Calculated properties

At the r2SCAN+rVV10 level, an unsupported (100) nanosheet comprising 6 cationic layers of orthorhombic Pca21-ZrO2 (polar axis: c, in-plane lattice: relaxed, reference area: as cut, adsorbates: none) (remark: this method missed its lab check; the film left that phase as it relaxed, and what it became depends on the search) shows an expansion (+) or contraction (−) of the 1–2 cation layer spacing relative to bulk (numbering starts at the outermost layer, both faces averaged) of -7.2 %, an expansion (+) or contraction (−) of the 2–3 cation layer spacing relative to bulk (numbering starts at the outermost layer, both faces averaged) of 8.7 % and an expansion (+) or contraction (−) of the 3–4 cation layer spacing relative to bulk (numbering starts at the outermost layer, both faces averaged) of -7.8 %.
According to r2SCAN+rVV10, an unsupported (010) nanosheet comprising 6 cationic layers of orthorhombic Pca21-Hf0.5Zr0.5O2 (peroxo species formed by adding 2 O to each surface of a 27 Å² cell, c-axis polarization, Hf and Zr occupying alternate cation planes) (remark: not checked against measurements) has a (d_1,2 − d_bulk)/d_bulk for cation planes numbered from the face with higher E_vac of 0.4 %, a (d_2,3 − d_bulk)/d_bulk for cation planes numbered from the face with higher E_vac of -0.1 %, a (d_3,4 − d_bulk)/d_bulk for cation planes numbered from the face with higher E_vac of 0.4 %, a (d_4,5 − d_bulk)/d_bulk for cation planes numbered from the face with higher E_vac of -0.5 % and a (d_5,6 − d_bulk)/d_bulk for cation planes numbered from the face with higher E_vac of 4.1 %.